compound  space group  case  method  shortest Pd–Si bond length at peak stress among bonds present in the unstrained crystal [Å]  longest Pd-Si distance at maximum stress among pairs that are neighbours in the undeformed lattice [Å]  minimum Si–Si distance at maximum stress among atoms that are neighbors in the unstrained crystal [Å]  maximum Si-Si distance at maximum stress among pairs that are neighbors at zero strain [Å]  minimum Pd–Pd distance at maximum stress among atoms that are neighbors in the unstrained crystal [Å]  maximum Pd-Pd distance at maximum stress among pairs that are neighbors at zero strain [Å]
palladium monosilicide (PdSi)  Pnma  MnP-type phase, lattice parameters b < a < c, shear deformation in the (010)[100] system with relaxation of the other stresses  r2SCAN meta-GGA  2.43  3.14  2.59  2.84  2.84  2.99